Simulation summary

Co1 Si2 Ti2 (space group #127), (100) surface plane, 8.8 Å film by r2SCAN meta-GGA -> mean nearest-neighbor separation 2.383 angstrom, film thickness (nucleus to nucleus) 7.933 angstrom, minimum interatomic distance 2.226 angstrom
aluminium niobate (space group #13), neutral antisite Nb on the Al sublattice, 48-atom cell, from the pure elements by r2SCAN meta-GGA -> ΔEf 2.8 eV
ordered K0.5Na0.5TlBr2 (space group #10), Pb substituting for Tl (site 1 of 2), 1 in 8 by r2SCAN meta-GGA -> unit cell dimension a 8.001 angstrom, b lattice parameter 4.372 angstrom, length of lattice vector c 8.151 angstrom, mean dopant–neighbour distance over the 6 closest atoms 3.361 angstrom, atomic volume change ΔΩ/Ω0 -0.192 %
Al2 Au8 Zn1 (space group #2) by PET-OMAD-S (machine-learned potential) -> bulk elastic modulus 140 GPa
Al3 Nb1 Ru6 Ti2 (space group #164) by DFT (PBEsol) -> elastic tensor component C33 374.2 GPa, elastic tensor component C44 101.7 GPa, Poisson's ratio νH in the Hill approximation 0.308, longitudinal wave velocity of the polycrystalline aggregate 6.535 km s⁻¹, vt (polycrystal) 3.440 km s⁻¹, Debye characteristic temperature from elastic data 476.3 K
Mo1 Ni2 Si3 (space group #160), (11-20) surface plane, 7.5 Å film by PET-OMat-S (machine-learned potential) -> surface energy σ 1.7 J/m^2
Ir3 La2 Ni1 P4 (space group #115), neutral La vacancy, 40-atom cell, from the pure elements by DFT (PBEsol) -> ΔEf 5.1 eV
fluorite-type PtSn2 (space group #225), Au substituting for Pt, 1 in 8 by DFT-LDA -> substitution energy E_sub 1.1 eV
Cu3 Se1 Te3 Ti1 (space group #160), I substituting for Te, 1 in 12 by r2SCAN meta-GGA -> unit cell dimension a 8.291 angstrom, length of lattice vector c 10.22 angstrom, mean dopant–neighbour distance over the 4 closest atoms 2.723 angstrom, atomic volume change ΔΩ/Ω0 0.927 %
Fe1 Ir1 Pt6 (space group #12) by PBEsol+DMFT -> largest screened d-shell local moment in the paramagnetic phase 2.822 Bohr magnetons, maximum equal-time d-shell moment 2.995 Bohr magnetons
Ti2Ir13Rh (space group Amm2), far pair by HSE06 hybrid DFT -> DOS near EF (about ±0.4 eV) 0.549 states/eV per atom
Au1 Ga1 Se2 (space group #84), (101) surface plane, 4.4 Å film by r2SCAN meta-GGA -> surface energy σ 0.3 J/m^2